Computed values

Formula & System & Method & Remark & Transition level above valence band of amorphous HfO2 (+5/+4) [eV] \\
\hline
missing O atom with N added, near the boundary of amorphous HfO₂ on amorphous SiO₂ & 1.2 Å into the amorphous HfO2 from interface 1 & TASK & one site in one model; a metastable level in HSE06; the passivant doesn't stay bonded at the defect; a nearby site is lower; a lower state of another sort isn't counted; includes a wider rearrangement of the stack; an unsure charge correction; the same calculation in HSE06 missed its lab check & 1.51 \\